Simulation summary

Q: What does r2SCAN meta-GGA give for a N-on-O substitution (NO) (3-fold site) in CaH2PbO2Br2 (space group Cm) (1 in every 8 substituted)?
A: The ΔE_sub is 5.00 eV.

Task: estimate the DFT-LDA result for an In-on-Au substitution (InAu) in MgAu2Sn (space group P4/mmm) (1 in every 16 substituted) (remark: doubtful: it includes the strain energy of another functional's geometry).
Answer: ΔE_sub 0.84 eV

Q: What does BEEF-vdW give for an Ag-on-Zn substitution (AgZn) in chalcopyrite-type zinc germanium diphosphide (1 in every 10 substituted) (remark: doubtful: it includes the strain energy of another functional's geometry)?
A: The ΔE_sub is 1.69 eV.

Task: estimate the r2SCAN meta-GGA result for Bi substituting for S (next to 4 Cd) in Cd5HgS6 (space group P2) (1 in 12).
Answer: ΔE_sub 3.04 eV